Computed values

| Crystal | Symmetry | System | Functional | Average outward displacement of the defect's nearest neighbors [Å] | max. displacement of host atoms [Å] |
|---|---|---|---|---|---|
| GeSe<sub>2</sub> | No. 122 | neutral vacant Ge site, 24 atoms per supercell | PBE | -0.654 | 0.910 |
| spinel CdIn<sub>2</sub>O<sub>4</sub> | No. 227 | neutral Cd-on-In antisite defect, 28 atoms per supercell | PBEsol | 0.065 | 0.067 |
| ordered Hf<sub>0.5</sub>Ti<sub>0.5</sub>N | No. 123 | neutral vacant Ti site, 32 atoms per supercell | LDA | 0.092 | 0.093 |
| ordered Mg<sub>0.5</sub>Zn<sub>0.5</sub>O | No. 156 | neutral vacant O site (site 5 of 6), 36 atoms per supercell | PBEsol | -0.092 | 0.309 |
| LiO<sub>4</sub>Ti<sub>2</sub> | No. 141 | neutral vacant O site, 28 atoms per supercell | r2SCAN | 0.048 | 0.161 |
| ordered Sn<sub>0.5</sub>Si<sub>0.5</sub>O<sub>2</sub> | No. 113 | neutral vacant O site (3-fold site), 24 atoms per supercell | LDA | -0.036 | 0.575 |
| ordered Mg<sub>0.5</sub>Cd<sub>0.25</sub>Zn<sub>0.25</sub>S | No. 160 | neutral Mg-on-Zn antisite defect, 32 atoms per supercell | r2SCAN | 0.067 | 0.073 |
| ordered AlAs<sub>0.25</sub>Sb<sub>0.5</sub>P<sub>0.25</sub> | No. 6 | neutral vacant P site, 32 atoms per supercell | r2SCAN | -0.086 | 0.977 |
| As<sub>2</sub>Ga<sub>5</sub>InSb<sub>4</sub> | No. 156 | neutral vacant Ga site (site 4 of 5), 36 atoms per supercell | r2SCAN | -0.279 | 0.376 |
| AlCo<sub>2</sub>Ti | No. 123 | neutral Al-on-Ti antisite defect, 32 atoms per supercell | PBEsol | -0.004 | 0.043 |
| ilmenite-type MnNiO<sub>3</sub> | - | neutral vacant O site, 40 atoms per supercell | PBEsol | -0.003 | 0.073 |
| tetragonal YC2 | I4/mmm | neutral Y vacancy, 24-atom cell | r2SCAN | 0.056 | 0.069 |